Simulation summary

Q: What does r²SCAN+rVV10 give for KAuTe2 (P4/mbm)?
A: The mean Bader basin volume (K) is 21.9 Å³, the mean Bader basin volume (Au) is 27.8 Å³ and the mean Bader basin volume (Te) is 40.4 Å³.

Task: estimate the r²SCAN+rVV10 result for RbHg2F8 (C2/m).
Answer: mean Bader basin volume (Rb) 26.2 Å³, mean Bader basin volume (Hg) 16.4 Å³ and mean Bader basin volume (F) 16.4 Å³

Task: estimate the r²SCAN+rVV10 result for Au5Bi6 (C2/m).
Answer: mean Bader basin volume (Au) 23.7 Å³ and mean Bader basin volume (Bi) 26.4 Å³

Task: estimate the r2SCAN result for La6Ni2Pd (Immm).
Answer: mean Bader basin volume (La) 28.5 Å³, mean Bader basin volume (Ni) 22.8 Å³ and mean Bader basin volume (Pd) 35.6 Å³

Task: estimate the r²SCAN+rVV10 result for NbSe2 (P63mc).
Answer: mean Bader basin volume (Nb) 13.9 Å³ and mean Bader basin volume (Se) 26.6 Å³

Q: What does r²SCAN+rVV10 give for copper(I) selenide (C2/m)?
A: The mean Bader basin volume (Cu) is 11.9 Å³ and the mean Bader basin volume (Se) is 25.0 Å³.

Q: What does r2SCAN give for RbK2TcO4 (I-42m)?
A: The mean Bader basin volume (Rb) is 26.3 Å³, the mean Bader basin volume (K) is 19.8 Å³, the mean Bader basin volume (Tc) is 16.4 Å³ and the mean Bader basin volume (O) is 17.8 Å³.

Task: estimate the r2SCAN result for TaNb2Ru3 (Pmma).
Answer: mean Bader basin volume (Ta) 12.9 Å³, mean Bader basin volume (Nb) 13.5 Å³ and mean Bader basin volume (Ru) 18.3 Å³

Task: estimate the r2SCAN result for NiRu5Al6 (Immm).
Answer: mean Bader basin volume (Ni) 15.4 Å³, mean Bader basin volume (Ru) 22.1 Å³ and mean Bader basin volume (Al) 5.1 Å³

Q: What does r2SCAN give for Sc4GaSiC2 (P-6m2)?
A: The mean Bader basin volume (Sc) is 10.6 Å³, the mean Bader basin volume (Ga) is 29.7 Å³, the mean Bader basin volume (Si) is 27.9 Å³ and the mean Bader basin volume (C) is 17.2 Å³.

Task: estimate the r2SCAN result for V4AlSiC2 (P-6m2).
Answer: mean Bader basin volume (V) 9.5 Å³, mean Bader basin volume (Al) 16.7 Å³, mean Bader basin volume (Si) 16.8 Å³ and mean Bader basin volume (C) 10.4 Å³

Q: What does r2SCAN give for Ag3PdSc3O8 (C2/m)?
A: The mean Bader basin volume (Ag) is 22.5 Å³, the mean Bader basin volume (Pd) is 11.3 Å³, the mean Bader basin volume (Sc) is 8.4 Å³ and the mean Bader basin volume (O) is 13.7 Å³.